Relaxed structures from a DFT study of these cases:
- the sublimation Ti2(C5Me5)2F6(s) → Ti2(C5Me5)2F6(g); molecular crystal
- the sublimation 1/2 Ti2(C5Me5)2F6(s) → TiC10F3H15(g); molecular crystal
- solid Ti2(C5Me5)2F6; molecular crystal
- gaseous Ti2(C5Me5)2F6
- gaseous TiC10F3H15, the monomer of Ti2(C5Me5)2F6

They can include metastable forms, forms that only their symmetry keeps from distorting, and reference structures, such as a clean host or a free molecule. Many lattices were held, and may come from another functional.

The crystal (TiC10F3H15), relaxed in rev-vdW-DF2 with the lattice free:
{"group": "P2_1/c", "cell": {"a": 8.392, "b": 25.963, "c": 16.242, "beta": 114.83}, "sites": [["C", "4e", 0.0037, 0.5904, 0.4868], ["C", "4e", 0.0207, 0.0104, 0.7952], ["C", "4e", 0.024, 0.627, 0.3424], ["C", "4e", 0.0526, 0.5462, 0.8661], ["C", "4e", 0.0609, 0.1802, 0.6575], ["C", "4e", 0.0682, 0.6978, 0.6881], ["C", "4e", 0.093, 0.538, 0.7898], ["C", "4e", 0.0947, 0.5997, 0.4266], ["C", "4e", 0.1038, 0.2155, 0.8153], ["C", "4e", 0.1138, 0.0297, 0.6294], ["C", "4e", 0.1284, 0.6496, 0.2172], ["C", "4e", 0.1526, 0.6267, 0.3061], ["C", "4e", 0.1542, 0.1506, 0.2011], ["C", "4e", 0.1626, 0.2067, 0.7456], ["C", "4e", 0.1937, 0.5745, 0.9327], ["C", "4e", 0.2045, 0.5929, 0.0221], ["C", "4e", 0.2296, 0.2369, 0.4715], ["C", "4e", 0.2367, 0.2441, 0.8862], ["C", "4e", 0.2585, 0.5616, 0.809], ["C", "4e", 0.2671, 0.5829, 0.4425], ["C", "4e", 0.303, 0.5994, 0.3679], ["C", "4e", 0.3205, 0.5842, 0.8971], ["C", "4e", 0.3326, 0.2291, 0.7739], ["C", "4e", 0.3528, 0.5618, 0.749], ["C", "4e", 0.3785, 0.2478, 0.3605], ["C", "4e", 0.3844, 0.5518, 0.5223], ["C", "4e", 0.4442, 0.2284, 0.7226], ["C", "4e", 0.4568, 0.7182, 0.0877], ["C", "4e", 0.4669, 0.5889, 0.3557], ["C", "4e", 0.4847, 0.6152, 0.9414], ["F", "4e", 0.0968, 0.7083, 0.4681], ["F", "4e", 0.155, 0.0525, 0.4263], ["F", "4e", 0.2061, 0.121, 0.9017], ["F", "4e", 0.2723, 0.7253, 0.3672], ["F", "4e", 0.334, 0.0472, 0.3254], ["F", "4e", 0.3622, 0.1173, 0.7905], ["F", "4e", 0.379, 0.6638, 0.5807], ["F", "4e", 0.4258, 0.0035, 0.547], ["F", "4e", 0.4717, 0.1736, 0.0126], ["H", "4e", 0.0041, 0.7093, 0.8958], ["H", "4e", 0.0413, 0.6552, 0.8385], ["H", "4e", 0.0455, 0.6239, 0.1613], ["H", "4e", 0.0576, 0.0086, 0.1737], ["H", "4e", 0.0627, 0.6873, 0.2065], ["H", "4e", 0.0703, 0.0537, 0.0314], ["H", "4e", 0.0772, 0.7035, 0.6231], ["H", "4e", 0.0897, 0.6565, 0.7054], ["H", "4e", 0.0906, 0.1211, 0.0189], ["H", "4e", 0.0966, 0.5877, 0.5586], ["H", "4e", 0.1008, 0.5193, 0.2822], ["H", "4e", 0.1046, 0.5745, 0.0394], ["H", "4e", 0.1079, 0.0328, 0.5608], ["H", "4e", 0.1105, 0.038, 0.8447], ["H", "4e", 0.1395, 0.2401, 0.9901], ["H", "4e", 0.1462, 0.1564, 0.6366], ["H", "4e", 0.1478, 0.5103, 0.1527], ["H", "4e", 0.1577, 0.1821, 0.247], ["H", "4e", 0.1749, 0.7194, 0.7415], ["H", "4e", 0.1815, 0.6349, 0.0196], ["H", "4e", 0.1833, 0.1966, 0.463], ["H", "4e", 0.1955, 0.1661, 0.15], ["H", "4e", 0.2217, 0.0545, 0.675], ["H", "4e", 0.2504, 0.1212, 0.2414], ["H", "4e", 0.2545, 0.655, 0.2126], ["H", "4e", 0.3075, 0.5301, 0.6996], ["H", "4e", 0.332, 0.5985, 0.7114], ["H", "4e", 0.3343, 0.5853, 0.0777], ["H", "4e", 0.3444, 0.5109, 0.5122], ["H", "4e", 0.3454, 0.7332, 0.0995], ["H", "4e", 0.3602, 0.238, 0.5285], ["H", "4e", 0.3777, 0.5646, 0.5852], ["H", "4e", 0.4113, 0.1018, 0.5778], ["H", "4e", 0.4135, 0.1949, 0.6769], ["H", "4e", 0.4156, 0.7268, 0.7313], ["H", "4e", 0.4176, 0.086, 0.0789], ["H", "4e", 0.4197, 0.7185, 0.0142], ["H", "4e", 0.4237, 0.2366, 0.1808], ["H", "4e", 0.4549, 0.5523, 0.3185], ["H", "4e", 0.4567, 0.6559, 0.92], ["H", "4e", 0.4633, 0.1146, 0.4841], ["H", "4e", 0.4757, 0.6775, 0.1096], ["H", "4e", 0.4774, 0.0536, 0.9674], ["H", "4e", 0.4936, 0.6194, 0.3161], ["H", "4e", 0.4954, 0.5577, 0.7881], ["Ti", "4e", 0.264, 0.6744, 0.4435], ["Ti", "4e", 0.3072, 0.0066, 0.4111], ["Ti", "4e", 0.3556, 0.1623, 0.8757]]}

A free molecule (20 C, 6 F, 30 H and 2 Ti atoms), relaxed in rev-vdW-DF2:
58
pbc="F F F"
H 2.492 1.807 1.719
H 2.659 3.134 0.55
H 4.106 2.283 1.137
H 3.657 -1.334 1.42
H 2.031 -1.908 1.011
H 2.24 -0.399 1.932
H 2.91 2.921 -3.29
H 4.326 3.095 -2.227
H 2.716 3.618 -1.672
H 1.892 -2.327 -2.783
H 1.82 -2.728 -1.054
H 3.378 -2.768 -1.914
H 3.843 -0.235 -4.245
H 2.655 1.079 -4.412
H 2.098 -0.595 -4.243
H -1.851 2.738 1.231
H -1.901 2.231 2.933
H -3.4 2.713 2.107
H -3.883 0.042 4.263
H -2.145 0.429 4.299
H -2.676 -1.261 4.368
H -2.22 0.569 -1.88
H -2.01 2.024 -0.877
H -3.636 1.479 -1.326
H -2.931 -3.036 3.142
H -2.697 -3.641 1.494
H -4.322 -3.162 2.041
H -4.071 -2.135 -1.268
H -2.649 -3.038 -0.699
H -2.438 -1.65 -1.788
F 0.127 0.265 -2.876
F 0.459 2.484 -1.432
F -0.437 -2.463 1.45
F -0.142 -0.237 2.891
F -0.136 -0.965 -0.626
F 0.139 0.982 0.638
C 3.052 2.148 0.837
C 2.649 -1.004 1.111
C 3.25 2.85 -2.248
C 2.421 -2.225 -1.824
C 2.857 0.126 -3.906
C -2.44 2.184 1.975
C -2.888 -0.283 3.914
C -2.631 1.13 -1.029
C -3.25 -2.909 2.099
C -3.022 -2.032 -0.938
C 2.944 1.171 -0.29
C 2.736 -0.237 -0.168
C 3.016 1.487 -1.682
C 2.659 -0.789 -1.484
C 2.841 0.275 -2.42
C -2.67 0.769 1.549
C -2.855 -0.347 2.422
C -2.728 0.293 0.204
C -3.016 -1.516 1.614
C -2.929 -1.121 0.244
Ti 0.833 0.708 -1.254
Ti -0.831 -0.692 1.265

A free molecule (20 C, 6 F, 30 H and 2 Ti atoms), relaxed in rev-vdW-DF2:
58
pbc="F F F"
H 1.49 3.802 2.486
H 2.514 2.382 2.177
H 0.799 2.164 2.581
H 4.09 3.044 -1.274
H 3.963 2.641 0.447
H 3.768 4.329 -0.086
H -2.179 2.02 0.214
H -1.852 3.561 1.027
H -1.261 2.049 1.738
H 1.391 2.588 -3.819
H 2.967 3.025 -3.136
H 1.75 4.289 -3.43
H -1.585 3.738 -2.602
H -1.967 2.105 -2.007
H -0.813 2.317 -3.34
H -0.93 -2.188 -2.584
H -2.627 -2.416 -2.11
H -1.604 -3.83 -2.452
H -3.778 -4.347 0.216
H -4.003 -2.663 -0.319
H -4.058 -3.056 1.408
H 2.145 -2.024 -0.337
H 1.164 -2.05 -1.822
H 1.782 -3.563 -1.137
H -2.861 -3.008 3.223
H -1.259 -2.563 3.838
H -1.629 -4.267 3.476
H 0.921 -2.283 3.267
H 2.021 -2.083 1.887
H 1.665 -3.711 2.513
F 2.849 0.445 -0.242
F 1.421 0.419 -2.497
F -1.438 -0.405 2.478
F -2.858 -0.461 0.22
F 0.619 0.018 0.981
F -0.628 -0.018 -0.995
C 1.507 2.797 2.029
C 3.551 3.279 -0.347
C -1.421 2.574 0.785
C 1.892 3.246 -3.096
C -1.157 2.743 -2.387
C -1.611 -2.823 -2
C -3.555 -3.294 0.461
C 1.362 -2.575 -0.877
C -1.788 -3.228 3.14
C 1.228 -2.718 2.305
C 1.158 2.873 0.577
C 2.079 3.075 -0.496
C -0.151 2.747 0.017
C 1.34 3.061 -1.721
C -0.037 2.85 -1.403
C -1.203 -2.886 -0.563
C -2.08 -3.082 0.549
C 0.126 -2.748 -0.057
C -1.292 -3.052 1.742
C 0.069 -2.838 1.367
Ti 1.164 0.915 -0.76
Ti -1.172 -0.915 0.747

A free molecule (10 C, 3 F, 15 H and 1 Ti atoms), relaxed in rev-vdW-DF2:
29
pbc="F F F"
H 1.169 2.176 2.169
H -0.505 2.623 1.787
H 0.826 3.197 0.755
H 3.31 -0.136 0.715
H 2.39 -1.282 1.714
H 2.442 0.438 2.154
H -2.708 1.343 -1.178
H -1.522 2.615 -1.534
H -2.137 2.417 0.12
H 0.589 -2.903 -1.392
H 1.615 -2.776 0.054
H 2.181 -2.122 -1.498
H -1.053 -0.459 -3.188
H -2.382 -0.753 -2.041
H -1.158 -2.004 -2.315
F -2.422 -1.557 0.46
F -1.604 0.41 2.392
F -0.081 -2.026 2.081
C 0.462 2.339 1.345
C 2.388 -0.26 1.308
C -1.828 1.867 -0.78
C 1.292 -2.25 -0.856
C -1.31 -0.921 -2.22
C 0.329 1.128 0.479
C 1.181 -0.015 0.459
C -0.705 0.921 -0.488
C 0.682 -0.924 -0.53
C -0.475 -0.337 -1.126
Ti -0.965 -0.745 1.155

A free molecule (10 C, 3 F, 15 H and 1 Ti atoms), relaxed in rev-vdW-DF2:
29
pbc="F F F"
H -1.545 2.649 -1.193
H -0.398 2.071 -2.419
H 0.149 3.185 -1.144
H -2.005 1.702 2.135
H -2.882 0.361 1.364
H -2.65 1.889 0.49
H 2.633 -0.379 -1.883
H 2.778 1.33 -1.423
H 1.602 0.843 -2.661
H -0.13 -2.281 2.324
H -1.686 -1.421 2.345
H -0.313 -0.798 3.283
H 2.857 -1.291 1.293
H 2.569 -1.959 -0.331
H 1.66 -2.585 1.053
F -0.024 -2.652 -1.215
F -1.017 -0.389 -2.693
F -2.502 -1.411 -0.432
C -0.508 2.324 -1.354
C -2.171 1.179 1.178
C 2.059 0.542 -1.708
C -0.595 -1.285 2.333
C 2.079 -1.671 0.609
C -0.146 1.165 -0.481
C -0.878 0.661 0.634
C 1.026 0.358 -0.64
C -0.159 -0.458 1.164
C 1.027 -0.633 0.388
Ti -0.829 -1.047 -1.017
